First-principles data

Calculations on an O atom (neighbours Ga at 1.91 Å (which has 5 O), Zn at 2.01 Å (4 O), In at 2.18 Å (6 O); 2.69 Å from the defect) at an O vacancy with one H 2.7 Å away (charge 0; as H on metal; the missing O was bonded to 1 In, 1 Ga and 1 Zn; the metals nearest to the vacant site are In at 2.0 Å, Zn at 2.1 Å, Zn at 2.3 Å, Zn at 3.1 Å and In at 3.2 Å) in amorphous form of InGaZnO4 with DFT (r2SCAN) (remark: a learned potential made the glass; the structure isn't a minimum in HSE06; it may ionize in a larger cell; this form is never the stable one in HSE06) yield a s contribution to the local spin moment in the PAW sphere of 0.010 electrons and a p-projected spin density integrated over the atomic PAW sphere of 0.038 electrons. With HSE06 on r²SCAN geometries, we obtain for an O atom (neighbours Ga at 1.84 Å (which has 4 O), Ga at 1.85 Å (3 O), Zn at 1.97 Å (4 O); 3.04 Å from the defect) at an O vacancy with one H 4.3 Å away (charge 0; as H on metal; the missing O was bonded to 3 Ga; the metals nearest to the vacant site are Ga at 1.7 Å, Zn at 2.0 Å, In at 2.1 Å, Ga at 3.1 Å and Zn at 3.4 Å) in amorphous oxide with a metal composition of In:Ga:Zn = 1:4:1 (remark: a learned potential made the glass; this form is never the stable one in HSE06) a s contribution to the local spin moment in the PAW sphere of 0.006 electrons and a p-projected spin density integrated over the atomic PAW sphere of 0.072 electrons. Calculations on an In atom (neighbours O at 2.12, 2.17, 2.19 and 2.52 Å; nearest metal Zn at 3.09 Å; 2.81 Å from the defect) with the most spin in its sphere at an O vacancy holding one H (charge 0; as H on metal; the missing O was bonded to 1 In, 1 Ga and 2 Zn; nearest metals Ga at 1.9 Å, Zn at 2.0 Å, Zn at 2.3 Å, In at 2.8 Å and Ga at 3.6 Å) in amorphous oxide with a metal composition of In:Ga:Zn = 1:3:6 with DFT (r2SCAN) (remark: a learned potential made the glass; it may ionize in a larger cell; this form is never the stable one in HSE06) yield a s contribution to the local spin moment in the PAW sphere of 0.184 electrons, a p-projected spin density integrated over the atomic PAW sphere of 0.064 electrons and a d-orbital spin population in the atom's PAW sphere of -0.003 electrons. With DFT (r2SCAN), we obtain for an O atom (neighbours Ga at 1.86 Å (which has 4 O), Ga at 1.96 Å (5 O), Ga at 1.98 Å (4 O); 5.26 Å from the defect) at an O vacancy (charge +1; the missing O was bonded to 3 Ga; nearest metals Ga at 2.1 Å, Ga at 2.5 Å, Ga at 2.6 Å, Zn at 2.7 Å and Ga at 3.5 Å) in amorphous oxide with a metal composition of In:Ga:Zn = 1:3:2 (remark: a learned potential made the glass; this form is never the stable one in HSE06) a s contribution to the local spin moment in the PAW sphere of 0.010 electrons and a p-projected spin density integrated over the atomic PAW sphere of 0.096 electrons. With LAK on r²SCAN geometries, we obtain for an O atom (neighbours Ga at 1.82 Å (which has 4 O), In at 2.10 Å (6 O), In at 2.17 Å (3 O); 2.78 Å from the defect) at an O vacancy with one H 3.0 Å away (charge 0; as H on metal; the missing O was bonded to 2 Ga and 1 Zn; the metals nearest to the vacant site are Zn at 2.1 Å, In at 2.1 Å, In at 2.5 Å, Ga at 3.2 Å and Ga at 3.6 Å) in amorphous In-Ga-Zn oxide (In:Ga:Zn = 2:3:1) (remark: a learned potential made the glass; this form is never the stable one in HSE06) a s contribution to the local spin moment in the PAW sphere of 0.007 electrons and a p-projected spin density integrated over the atomic PAW sphere of 0.054 electrons. Calculations on an In atom (neighbours O at 2.02, 2.11, 2.20, 2.26 and 2.28 Å; nearest metal Zn at 2.96 Å; 2.24 Å from the defect) at an O vacancy with one H 2.1 Å away (charge 0; as H on metal; the missing O was bonded to 1 In, 1 Ga and 2 Zn; the metals nearest to the vacant site are Zn at 1.6 Å, Zn at 1.9 Å, In at 2.2 Å, Ga at 3.0 Å and Ga at 3.5 Å) in amorphous oxide with a metal composition of In:Ga:Zn = 1:1:2 with DFT (r2SCAN) (remark: a learned potential made the glass; it may ionize in a larger cell; this form is never the stable one in HSE06) yield a s contribution to the local spin moment in the PAW sphere of 0.007 electrons, a p-projected spin density integrated over the atomic PAW sphere of 0.010 electrons and a d-orbital spin population in the atom's PAW sphere of 0.007 electrons. With DFT (r2SCAN), we obtain for a Ga atom (neighbours O at 1.81, 1.86 and 1.89 Å; nearest metal Ga at 3.00 Å; 1.82 Å from the defect) with the most spin in its sphere at an O vacancy with one H 2.5 Å away (charge 0; as H on metal; the missing O was bonded to 1 In and 3 Ga; the metals nearest to the vacant site are Ga at 1.8 Å, Ga at 2.0 Å, Ga at 2.3 Å, In at 2.6 Å and Ga at 3.2 Å) in amorphous In-Ga oxide (In:Ga = 1:2) (remark: a learned potential made the glass; this form is never the stable one in HSE06) a s contribution to the local spin moment in the PAW sphere of 0.108 electrons, a p-projected spin density integrated over the atomic PAW sphere of 0.113 electrons and a d-orbital spin population in the atom's PAW sphere of 0.006 electrons. With HSE06 on r²SCAN geometries, we obtain for an H atom (neighbours Ga at 1.55 Å (which has 3 O); nearest O at 2.54 and 2.73 Å) at an O vacancy holding one H (charge 0; as H on metal; the missing O was bonded to 2 Ga and 1 Zn; nearest metals Ga at 1.8 Å, Ga at 1.8 Å, Ga at 3.5 Å, Zn at 3.6 Å and Zn at 3.6 Å) in amorphous Ga-Zn mixed oxide with a molar Ga-to-Zn ratio of 1:1 (remark: a learned potential made the glass; this form is never the stable one in HSE06) a s contribution to the local spin moment in the PAW sphere of 0.031 electrons. With HSE06 on r²SCAN geometries, we obtain for an H atom (neighbours Ga at 1.63 Å (which has 3 O), In at 2.29 Å (4 O), In at 2.31 Å (5 O); nearest O at 2.56 and 2.62 Å) at an O vacancy holding one H (charge 0; as H on metal; the missing O was bonded to 2 In and 1 Ga; nearest metals Ga at 2.0 Å, In at 2.1 Å, In at 2.2 Å, In at 3.2 Å and Zn at 3.3 Å) in amorphous In-Ga-Zn oxide (In:Ga:Zn = 1:2:1) (remark: a learned potential made the glass; it may ionize in a larger cell; this form is never the stable one in HSE06) a s contribution to the local spin moment in the PAW sphere of 0.009 electrons. With HSE06 on r²SCAN geometries, we obtain for an H atom (neighbours Ga at 1.63 Å (which has 4 O), Zn at 1.74 Å (3 O); nearest O at 2.62 and 2.67 Å) at an O vacancy holding one H (charge 0; as H on metal; the missing O was bonded to 2 Ga and 1 Zn; nearest metals Ga at 1.6 Å, Zn at 1.8 Å, Ga at 3.0 Å, Zn at 3.3 Å and Ga at 3.4 Å) in amorphous Ga-Zn mixed oxide with a molar Ga-to-Zn ratio of 2:1 (remark: a learned potential made the glass; this form is never the stable one in HSE06) a s contribution to the local spin moment in the PAW sphere of 0.000 electrons. Calculations on an In atom (neighbours O at 2.08, 2.09, 2.15, 2.23, 2.38 and 2.40 Å; nearest metal Ga at 2.96 Å; 6.86 Å from the defect) at an O vacancy holding one H (charge 0; as H on metal; the missing O was bonded to 3 Ga; nearest metals Ga at 2.1 Å, Ga at 2.3 Å, Ga at 2.5 Å, Ga at 3.2 Å and In at 3.4 Å) in amorphous In-Ga mixed oxide with a molar In-to-Ga ratio of 1:5 with LAK on r²SCAN geometries (remark: a learned potential made the glass; this form is never the stable one in HSE06) yield a s contribution to the local spin moment in the PAW sphere of 0.002 electrons, a p-projected spin density integrated over the atomic PAW sphere of 0.000 electrons and a d-orbital spin population in the atom's PAW sphere of 0.000 electrons. With HSE06 on r²SCAN geometries, we obtain for an O atom (neighbours Zn at 1.92 Å (which has 4 O), Ga at 1.94 Å (4 O), In at 2.24 Å (4 O), In at 2.28 Å (5 O); 3.47 Å from the defect) at an O vacancy holding one H (charge 0; as H on metal; the missing O was bonded to 2 In and 1 Ga; nearest metals In at 2.1 Å, Ga at 2.2 Å, In at 2.4 Å, Zn at 3.8 Å and In at 3.9 Å) in amorphous oxide with a metal composition of In:Ga:Zn = 10:1:1 (remark: a learned potential made the glass; it may ionize in a larger cell; this form is never the stable one in HSE06) a s contribution to the local spin moment in the PAW sphere of 0.008 electrons and a p-projected spin density integrated over the atomic PAW sphere of 0.064 electrons.